DFT results

sX-LDA predicts that ordered Cd0.5Hg0.25Zn0.25Se in I-4 has an energy of mixing from Hg3ZnSe4 and Cd3ZnSe4 in the I-42m structure of 0.866 meV/atom.